Computed values

Task: estimate the r²SCAN+rVV10 result for tetragonal HfO2 (P42/nmc) whose O sites are 1.56% vacant, uncompensated (pseudomorphic to the polar phase's (111) plane biaxially strained by 0%, adopting its own minimum-energy orientation, Hf32O63 cell) (remark: not checked against measurements).
Answer: mean optical dielectric constant 4.91

Q: What does r²SCAN+rVV10 give for tetragonal (P42/nmc) HfO2:Y,F with Y at a cation-site fraction of 12.5% and F at an anion-site fraction of 6.25% (fully relaxed Hf28Y4O60F4 supercell, one special quasi-random structure) (remark: not checked against measurements; the tetragonal cell is distorted, and is tetragonal only on average)?
A: The mean optical dielectric constant is 4.52.

Task: estimate the r²SCAN+rVV10 result for Ce-doped tetragonal ZrO2 (P42/nmc) with 12.5% of the cation sites substituted (epitaxial constraint: polar phase (111), biaxial strain 0%, orientation of lowest energy for this phase, 1 SQS, Zr28Ce4O64) (remark: not checked against measurements).
Answer: mean optical dielectric constant 5.35

Q: What does DFT-LDA give for cation-codoped polar orthorhombic Hf0.5Zr0.5O2 containing Al (12.5% of cation sites) and Ta (12.5% of cation sites) (fully relaxed Hf12Zr12Al4Ta4O64 supercell, one special quasi-random structure) (remark: not checked against measurements)?
A: The mean optical dielectric constant is 5.26.

Q: What does r²SCAN+rVV10 give for o-HfO2:Ce (Pca2₁, 6.25% of cations) with the dopants filling successive neighbouring cation planes stacked along [010] (no applied stress or strain, modeled with a Hf30Ce2O64 cell) (remark: not checked against measurements)?
A: The mean optical dielectric constant is 4.88.

Q: What does r²SCAN+rVV10 give for tetragonal (P42/nmc) ZrO2 with Cr on 18.8% of the cation sites and compensating vacancies on 4.69% of the O sites (stress-free, one quasi-random Zr26Cr6O61 cell) (remark: not checked against measurements; the tetragonal cell is distorted, and is tetragonal only on average)?
A: The mean optical dielectric constant is 5.20.

Q: What does r²SCAN+rVV10 give for Hf0.5Zr0.5O2 (polar orthorhombic, Pca2_1) co-doped with La on 6.25% and Ga on 6.25% of cation sites, with charge-compensating vacancies on 3.12% of the O sublattice (fully relaxed Hf14Zr14La2Ga2O62 supercell, one special quasi-random structure) (remark: not checked against measurements)?
A: The mean optical dielectric constant is 4.82.

Q: What does DFT-LDA give for polar orthorhombic (Pca21) ZrO2 with Sn on 6.25% of the cation sites (stress-free, one quasi-random Zr30Sn2O64 cell) (remark: not checked against measurements)?
A: The mean optical dielectric constant is 5.48.